Calculations on LiAg2IrF8 (space group P2/m) with r²SCAN+rVV10 yield a ΔH<sub>f</sub> of -1.76 eV/atom.
With r²SCAN, we obtain for Mn<sub>2</sub>Pd<sub>9</sub>Sb (manganese palladium antimonide) (space group #123) a 11 component of the elastic stiffness tensor in Voigt notation of 205 GPa, a 12 component of the elastic stiffness tensor in Voigt notation of 139 GPa, a 13 component of the elastic stiffness tensor in Voigt notation of 143 GPa, a 33 component of the elastic stiffness tensor in Voigt notation of 198 GPa, a 44 component of the elastic stiffness tensor in Voigt notation of 76.4 GPa and a 66 component of the elastic stiffness tensor in Voigt notation of 71.0 GPa.
With r²SCAN+rVV10, we obtain for HgCeCsBr6 (space group No. 149) a magnetization of 0.032 T.
Calculations on Ba6Ti5OS15 (space group C2221) with r²SCAN yield a ΔH<sub>f</sub> of -2.10 eV/atom.
With r²SCAN+rVV10, we obtain for Cs2U3S8 (space group C2/m) an onset of opposite-spin states below the top of the valence band of 0.75 eV and an onset of opposite-spin states above the bottom of the conduction band of 0.32 eV.
Calculations on TiW<sub>5</sub> intermetallic (space group #65) with r²SCAN yield a volume of 15.8 Å3/atom.
Calculations on ZrPdZn4 (space group P6/mmm) with r²SCAN yield an average net Bader charge per Zr atom of 1.51 e, an average net Bader charge per Pd atom of -0.78 e and an average net Bader charge per Zn atom of -0.18 e.
Calculations on Ba<sub>2</sub>In<sub>6</sub>Sn intermetallic (space group #164) with r²SCAN yield a ρλ figure of merit along the worst transport axis of 36.7 ×10⁻¹⁶ Ω m².
With r²SCAN, we obtain for FeCo<sub>2</sub> intermetallic (space group #12) a magnetization of 2.28 T and a spin polarization of the density of states at the Fermi level of -62 %.
Calculations on IrGa<sub>2</sub>Al<sub>6</sub> intermetallic (space group #189) with r²SCAN yield a volume-normalised absorption cross-section of a small spherical particle in water over 400–700 nm of 7.6 μm²/μm³ and a volume-normalised absorption cross-section of a small spherical particle in water over 700–1350 nm of 4.2 μm²/μm³.
With r²SCAN+rVV10, we obtain for K<sub>2</sub>CeMgTe<sub>4</sub> (potassium cerium magnesium telluride) (space group #10) an EFG tensor eigenvalue V<sub>zz</sub> for Mg of 0.43 ×10²¹ V/m², a (V<sub>xx</sub> − V<sub>yy</sub>)/V<sub>zz</sub> at the Mg site of 0.51, a size of the Mg NMR quadrupolar coupling C<sub>Q</sub> of 2.09 MHz and a highest NQR transition frequency for Mg of 0.598 MHz.
With r²SCAN, we obtain for ScZnAl (space group P63/mmc) an interband contribution to ε<sub>2</sub> at 0.5 eV of 21, an interband contribution to ε<sub>2</sub> at 0.75 eV of 20, an interband contribution to ε<sub>2</sub> at 1 eV of 20, an interband contribution to ε<sub>2</sub> at 1.25 eV of 22, an interband contribution to ε<sub>2</sub> at 1.5 eV of 22 and an interband contribution to ε<sub>2</sub> at 2 eV of 13.